DFT results

With DFT-LDA, we obtain for Ni substituting for Al in GaAlPSb (Cm) (under -1.5% of biaxial strain in the (10-10) plane (on the ordered crystal's own axes), 1 in 9) (remark: doubtful) a cell spin magnetic moment of 0.058 μB and a maximum atom-resolved spin moment of 0.034 μB.